First-principles data

Sr2MgH6 [P-3m1]
functional: r2SCAN meta-GGA
density ρ: 3.14 g cm⁻³
energy relative to the most stable decomposition products: 5 meV per atom
energy of cohesion: 2.69 eV atom⁻¹

AuPSe4 [P42/mcm]
functional: r2SCAN+rVV10
density ρ: 4.63 g cm⁻³
energy relative to the most stable decomposition products: 50 meV per atom
energy of cohesion: 3.05 eV atom⁻¹